Simulation summary

Calculations on gold on the gallium site in beta-Ga₂O₃ (No. 12) (Ga site, CN = 6 (O), d_avg = 2.00 Å, M = 0 μB (q = +2), 1 μB (q = +1)) with HISS (remark: the host also self-traps holes; such values missed their lab check) yield a vertical emission energy for radiative capture of a hole by the defect in charge state +1 of 0.42 eV and a vertical photoionisation energy for hole release from charge state +2 of 3.31 eV.
With binary-encounter-Bethe (BEB) theory on G0W0 levels//ωB97X-D3(BJ), we obtain for gaseous Zr(MeCp)2Me (name: methylbis(methylcyclopentadienyl)zirconium) (remark: not checked against measurements) a total electron ionization (EI) cross-section maximum of 40.1 Å² and an electron energy at the peak of the ionisation cross section of 68 eV.